Formula & Case & Functional & Remark & Lower limit of the base-10 logarithm of the rate of uptake on TiC(100) relative to that on SiO$_{2}$ at 350 °C & Upper bound of the log10 uptake-rate ratio of TiC(100) to SiO$_{2}$ at 350 °C \\
\hline
bare TiC(100) vs. amorphous SiO$_{2}$ (4.1 OH nm⁻²) & initial uptake of bis(cyclopentadienyl)ruthenium with no inhibitor, precursor supplied at 10 Pa & transition-state theory on optB88-vdW//r2SCAN+rVV10 (no better than guessing on published processes) & r2SCAN+rVV10 missed its lab check on sticking probabilities; first steps on ideal surfaces, not a film's selectivity; one patch of a glass that a learned potential made; the limits are for a further step that takes 1 s or no time; the slab has a lower form; this approach missed its lab check on selectivity & 2.7 & 3.9 \\